Simulation summary

compound, space group, method, average distance d_avg from Se to the 5 nearest atoms [Å], average distance d_avg from Te to the 5 nearest atoms [Å]
Sn₄Pb₄Te₅Se₃, Cm, r2SCAN+rVV10, 3.099, 3.161
Sn₂Pb₂TeSe₃, Cm, r2SCAN+rVV10, 3.072, 3.108